{"compound": "LiNdP4N8", "space_group": "Pnma, #62", "method": "r²SCAN", "effective mass of electrons [m₀]": 1.90}
{"compound": "Hf4CuSi3", "space_group": "Pmm2, #25", "method": "r²SCAN", "L* (CIELAB colour)": 75, "CIELAB a* (+ red, − green)": 1, "color parameter b*": 3, "colour coordinate C* (CIELAB)": 3}